DFT results

Compound; Case; Theory; Remark; Result
Si(100)-(2×1), with one H on each dimer atom versus amorphous SiO2 with 4.1 OH per nm²; "initial uptake of tricarbonyl(trimethylenemethane)ruthenium after the inhibitor (dimethylamino)trimethylsilane (100 Pa; a layer with a one-molecule gap in each cell wherever it stays), precursor at 10 Pa"; transition-state theory on optB88-vdW//r2SCAN+rVV10 (no better than guessing on published processes); "r2SCAN+rVV10 missed its lab check on sticking probabilities; first steps on ideal surfaces, not a film's selectivity; one patch of a glass that a learned potential made; the limits are for a further step that takes 1 s or no time; the reference surface relaxed to a lower form; the slab has a lower form; this approach missed its lab check on selectivity; uptake on H-terminated Si is rough; uptake on SiO2 is rough"; "lower bound of the common logarithm of the H-terminated Si to SiO2 uptake-rate ratio at T = 250 °C -0.2; log₁₀ of the H-terminated Si to SiO2 uptake-rate ratio at 250 °C (upper limit) 1.9"
amorphous InGaZnO4; "Ga atom (bonded to 4 O; 2.66 Å from the defect) at interstitial H (charge -1; as a hydroxyl; nearest metals Ga at 2.2 Å, Zn at 2.3 Å, Ga at 2.7 Å, Ga at 2.7 Å and In at 3.0 Å)"; DFT-r2SCAN; "such values missed their lab check; a learned potential made the glass; metals trap two of the electrons, and in HSE06 such forms are almost never as stable as charge +1"; "⁷¹Ga quadrupole coupling constant (C_Q) 14.7 MHz; asymmetry η_Q of the quadrupole coupling tensor 0.35"